Simulation summary

NbO2 in P2_1/c by r2SCAN+rVV10 → E_form -2.84 eV/atom; vs expt.: NbO2 (I41/a): formation enthalpy -796.2 kJ/mol (298 K)
Cd2SeCl2 in P-3m1 by r2SCAN+D4 → E_form -1.11 eV/atom
K2S2O3 in Pnma by r2SCAN+rVV10 → E_form -1.69 eV/atom; vs expt.: K2S2O3 (phase not stated): formation enthalpy -1173.6 kJ/mol (298 K)
Rb2Ba4O in F-43m by DFT (PBE) → E_form -0.60 eV/atom
pyrargyrite Ag3SbS3 in R3c by r2SCAN+rVV10 → crystal density 5.86 g/cc, ΔE vs. competing phases 15 meV per atom, E_coh per atom 3.27 eV/atom; vs expt.: density 5.8506 g/cm³ (pyrargyrite, 299 K, X-ray density)
Tl2Ag2SiS4 in Ibam by r2SCAN+rVV10 → total magnetic moment per atom 0.00 μB/atom
Li7Pd2 in P-3m1 by phonons alone in PBEsol, at 300 K → electron mean free path at 300 K 11.3 nm
Zr(CN2)2 in C2/m by r2SCAN+rVV10 (remark: without LO-TO splitting) → highest optical phonon frequency at Γ 2098 cm^-1